Calculated properties

Crystal & Space group & System & Functional & Remark & Result \\
\hline
Ti₂W & P2₁/m, No. 11 & (010) surface plane, 11.2 Å thick & r2SCAN & - & surface formation energy 2.24 J m-2 \\
YRhSb & F4̄3m, No. 216 & (110) surface plane, 9.1 Å thick & PBEsol & - & density of states within about 0.2 eV of the Fermi energy 0.731 states/eV per atom \\
Sb₂STe₂ & R3̄m, No. 166 & 2D slab, number of layers: 1 & r2SCAN+D3(BJ) & - & ionization potential 5.09 eV \\
InGaAlSb₃ & P3m1, No. 156 & Si at the Al position (site 2 of 2), Si doping level: 25% & r2SCAN & doubtful & cell spin magnetic moment 0.120 μB; highest spin moment of any atom 0.045 μB \\